Simulation summary

* bare (0001) face of ruthenium, reaction Ru(EtCp)2 → C14H17Ru* + H* (by C-H scission; Ru(EtCp)2 = bis(ethylcyclopentadienyl)ruthenium) at a full inhibitor layer of FC6H4NH2 (bound by FC6H4NH2 → C6H5NF* + ½ H2; 2.5 per nm²), 1.57 nm² supercell, gas pressure 10 Pa: transition-state theory on rev-vdW-DF2//r2SCAN+rVV10 (remark: not checked against measurements; with estimated vibrations) Arrhenius Ea of the reaction from the adsorbed state at 250 °C 1.06 eV, log10 of the rate constant from the adsorbed state in s⁻¹ at 250 °C 2.6, common logarithm of the rate coefficient for the reverse process (per second) at 250 °C 5.7, log10 of the fraction of impinging molecules that react at 250 °C -9.5
* bare Cu(111), reaction MoO2Cl2 → MoO2Cl* + Cl* at a full inhibitor layer of acetic acid (bound by AcOH → C2H3O2* + ½ H2; 6.7 per nm²), 1.48 nm² cell, gas at 10 Pa: transition-state theory on r2SCAN+rVV10 (remark: not checked against measurements; from a constrained structure, not a true saddle; the inhibitors move aside, over an unknown barrier; the top may be a constrained point on the way into the layer; with estimated vibrations) Arrhenius Ea of the reaction from the adsorbed state at 400 °C 0.47 eV, log10(A / s⁻¹) for the reaction from the adsorbed state at 400 °C 12.6, log10 of the rate constant from the adsorbed state in s⁻¹ at 400 °C 9.0, common logarithm of the rate coefficient for the reverse process (per second) at 400 °C 5.5, log10 of the one-way (forward) rate per site in s⁻¹ at 400 °C, with no reverse reaction -0.3